crystal; case; method; remark; result
methylated a-SiO2 slab modeling SiOCH, bearing 2.8 Si-CH3 groups and 1.4 OH groups per nm²; methoxytrimethylsilane adsorbed, 1.45 nm² cell, gas at 10 Pa; transition-state theory on rev-vdW-DF2//r²SCAN+rVV10; "not checked against measurements; one patch of a glass that a learned potential made; the slab may have a lower form"; base-10 logarithm of the equilibrium fractional coverage of the intact adsorbate at 250 °C, without reactions -6.7
non-crystalline Si3N4 with 4.3 surface NH2 and 4.3 surface NH per square nanometer; "RuO4 adsorbed on a full inhibitor layer of pivalic acid (bound by tBuCOOH + NH2* → C5H9O2* + NH3; 3.4 per nm²), 1.16 nm² cell, gas at 10 Pa"; transition-state theory on r²SCAN+rVV10; "not checked against measurements; its electronic state is in doubt; one patch of a glass that a learned potential made; the slab has a lower form; with estimated vibrations"; base-10 logarithm of the equilibrium fractional coverage of the intact adsorbate at 250 °C, without reactions -8.9
Ru (0001), bare; "(cyclopentadienyl)tris(dimethylamido)hafnium adsorbed on a full inhibitor layer of pyridine (bound by pyridine → pyridine*; 2.5 per nm²), less one molecule per cell,, 1.57 nm² cell, gas at 10 Pa"; transition-state theory on r²SCAN+rVV10; "not checked against measurements; with estimated vibrations"; base-10 logarithm of the equilibrium fractional coverage of the intact adsorbate at 250 °C, without reactions -0.2
bare W(110); "MoOF4 adsorbed on a full inhibitor layer of acetylacetone (enol) (bound by Hacac → C5H7O2* + ½ H2; 2.7 per nm²), less one molecule per cell,, 1.48 nm² cell, gas at 10 Pa"; transition-state theory on rev-vdW-DF2//r²SCAN+rVV10; "not checked against measurements; its electronic state is in doubt; with estimated vibrations"; base-10 logarithm of the equilibrium fractional coverage of the intact adsorbate at 400 °C, without reactions 0.0